{"formula": "(100)-oriented molybdenum with 2.5 × 10¹⁴ fluorine atoms/cm² added to its bare surface", "case": "recoil ejection of Mo from the surface, kick along the outward normal to the Mo atom, which has 9 Mo-Mo and 1 Mo-F bonds to the surface and lies 1.70 Å below the highest atom, 0.79 nm² cell at 0 K, one trajectory after a recoil of 7.291 eV", "xc": "r²SCAN molecular dynamics", "kinetic energy of the molybdenum atom's motion normal to the surface at 15.09 fs into the trajectory [eV]": 5.61, "kinetic energy of the molybdenum atom's motion normal to the surface at 32.52 fs into the trajectory [eV]": 3.76, "kinetic energy of the molybdenum atom's motion normal to the surface at 51.47 fs into the trajectory [eV]": 2.85, "kinetic energy of the molybdenum atom's motion normal to the surface at 71.09 fs into the trajectory [eV]": 2.15, "kinetic energy of the molybdenum atom's motion normal to the surface at 100.51 fs into the trajectory [eV]": 1.40, "kinetic energy of the molybdenum atom's motion normal to the surface at 133.2 fs into the trajectory [eV]": 0.90}